Crystal, Theory, Surface grafting energy [eV per site]
"C-face 3C-SiC(111) with 1/3 ML each of CN, F and P under −1.5% strain", GGA-PBEsol, 0.617